DFT (r2SCAN) gives NbNiGe (P4/nmm) an E_f of -0.49 eV/atom.
DFT (PBEsol) gives PbZn2SnS4 (Pmmm) an E_f of -0.38 eV/atom.
MACE-MPA-0 (machine-learned potential) gives TaVB4 (Pmma) an E_f of -0.70 eV/atom.
PET-OMat-S (machine-learned potential) predicts that NiCu4Ag4 (I4/mmm) has an E_f of 0.13 eV/atom.
DFT (r2SCAN) gives Ca2PdAu3Ga2 (P3m1) an E_f of -0.67 eV/atom.
DFT (PBEsol) gives Cu2ZnTiS2Se2 (Aem2) an E_f of -0.60 eV/atom.
MS2 gives YTiPt2 (P4/mmm) (remark: doubtful: it includes the strain energy of another functional's geometry) an E_f of -0.96 eV/atom.
hybrid DFT (HSE06) gives Cs4CuAuAs2 (C2/m) (remark: doubtful: it includes the strain energy of another functional's geometry) an E_f of -0.46 eV/atom.
TM gives Pt4Cd3Al (I4/mmm) an E_f of -0.48 eV/atom.
DFT (r2SCAN) gives CeAu2Sn2 (I4/mmm) an E_f of -0.52 eV/atom.
MS0 predicts that Y2Sc3Ga2N7 (I4mm) (remark: doubtful: it includes the strain energy of another functional's geometry) has an E_f of -1.31 eV/atom.
DFT (LDA) predicts that GeSn2Se2Te (Fmm2) has an E_f of -0.34 eV/atom.
DFT (LDA) predicts that Re3MoS4Te4 (R3m) (remark: doubtful: it includes the strain energy of another functional's geometry) has an E_f of -0.53 eV/atom.
DFT (PBEsol) gives Sc4AgCu2Zn (R-3m) an E_f of -0.29 eV/atom.
PBEsol+D3 predicts that AgGaClBr3 (P1) (remark: doubtful: it includes the strain energy of another functional's geometry) has an E_f of -0.89 eV/atom.
DFT (PBEsol) predicts that HfZr7C4As (R3m) has an E_f of -0.78 eV/atom.
MS0 predicts that LiTaOsSn (F-43m) has an E_f of -0.34 eV/atom.
MACE-MPA-0 (machine-learned potential) gives V5RhZn2 (P-4m2) an E_f of -0.12 eV/atom.
DFT (r2SCAN) gives RuCo3Ni3 (R3m) an E_f of 0.10 eV/atom.
r2SCAN+D3(BJ) predicts that Ta2MoS4Se2 (P3m1) has an E_f of -1.08 eV/atom.
SevenNet-0 (machine-learned potential) gives ZrNiSi2 (Pmn21) an E_f of -0.65 eV/atom.
DFT (PBEsol) gives TaWSi3C5 (P3m1) an E_f of 0.05 eV/atom.
PET-OMat-S (machine-learned potential) predicts that Fe7Pt2Co5 (P4/mmm) has an E_f of -0.08 eV/atom.
r2SCAN+rVV10 predicts that MnRh5Cu2 (I4/mmm) (remark: doubtful: it includes the strain energy of another functional's geometry) has an E_f of -0.06 eV/atom.
DFT (r2SCAN) gives Ti3TaMg2C2 (P3m1) an E_f of -0.53 eV/atom.
DFT (LDA) gives C4H4N6Te5 (P21/c) (remark: doubtful: it includes the strain energy of another functional's geometry) an E_f of 0.00 eV/atom.
hybrid DFT (HSE06) gives Hf2NbC2N (Imm2) an E_f of -1.19 eV/atom.
optB88-vdW predicts that PbSn4CdSe6 (P2/m) has an E_f of -0.55 eV/atom.
SevenNet-l3i5+D3(BJ) (machine-learned potential) gives NaBaHfNbO6 (F-43m) an E_f of -2.95 eV/atom.
hybrid DFT (HSE06) predicts that PbZnS2 (I-42d) has an E_f of -0.59 eV/atom.
BEEF-vdW predicts that NiV2MoO6 (R3) (remark: not the ground state; doubtful: it includes the strain energy of another functional's geometry) has an E_f of -1.79 eV/atom.
rev-vdW-DF2 gives Pb3Cl2Br4 (P-3m1) (remark: doubtful: it relaxed to a cell whose proportions differ from the given one's by over 8%) an E_f of -1.18 eV/atom.